VCu$_3$TeS$_3$ [R3m] by r²SCAN with spin–orbit coupling -> SOC-corrected r2SCAN band gap 0.88 eV